DFT results

crystal & space group & case & theory & V/N [Å³/atom] \\
\hline
CoPt2NiSi4 & #6 & -1% uniaxial strain parallel to [001] & GGA-PBEsol & 13.1 \\